Calculated properties

| Crystal | Space group | Case | Functional | Remark | Result |
|---|---|---|---|---|---|
| ZrPtSi2 | Pmma | - | r²SCAN | - | electronic density of states near the Fermi level (within about 0.4 eV) 0.486 states/eV per atom |
| PdPt4 | C2/m | nickel dopant on a platinum site (Ni_Pt) (next to 2 Pd and 10 Pt), +0.5% biaxial strain in the (001) plane (cubic {311}), 3.57% Ni substitution | GGA-PBEsol | doubtful | electronic density of states near the Fermi level (within about 0.4 eV) 1.500 states/eV per atom; spin polarization around the Fermi energy -4.68 % |
| B2Co3Y | P6/mmm | - | GGA-PBE | - | electronic density of states near the Fermi level (within about 0.4 eV) 0.594 states/eV per atom |
| ordered Hf0.75Zr0.25N | Pm-3m | neutral zirconium-on-hafnium antisite defect (Zr_Hf), 32 atoms per supercell | GGA-PBE | - | electronic density of states near the Fermi level (within about 0.4 eV) 0.306 states/eV per atom |
| Mo3Re | P4/mmm | tantalum dopant on a molybdenum site (Ta_Mo) (next to 8 Mo), 16.7% Ta substitution | GGA-PBEsol | - | electronic density of states near the Fermi level (within about 0.4 eV) 0.713 states/eV per atom |
| CHf2N2Ti | P3m1 | neutral carbon vacancy (V_C), 24 atoms per supercell | GGA-PBE | - | electronic density of states near the Fermi level (within about 0.4 eV) 0.318 states/eV per atom |
| bcc Ag | - | - | GGA-PBE | doubtful | electronic density of states near the Fermi level (within about 0.4 eV) 0.276 states/eV per atom |
| Cr2Se2Te4V | - | free-standing 2D crystal | GGA-PBEsol | - | electronic density of states near the Fermi level (within about 0.4 eV) 0.639 states/eV per atom; spin polarization around the Fermi energy 2.11 %; largest atomic spin magnetic moment 2.240 μ_B |
| CHf | Immm | - | GGA-PBEsol | - | electronic density of states near the Fermi level (within about 0.4 eV) 0.148 states/eV per atom; intraband plasma frequency ω_p (isotropic average) 3.528 eV; direction-averaged ρλ 27.17 10⁻¹⁶ Ω m² |
| PtCuAl4 | P4/mmm | Cd substituting for Cu, 1 in 4 | GGA-PBE | - | electronic density of states near the Fermi level (within about 0.4 eV) 0.335 states/eV per atom |
| AuIrTi6 | Pm-3 | - | GGA-PBEsol | - | electronic density of states near the Fermi level (within about 0.4 eV) 1.173 states/eV per atom |
| VWN2 | P-6m2 | - | GGA-PBEsol | - | electronic density of states near the Fermi level (within about 0.4 eV) 0.348 states/eV per atom |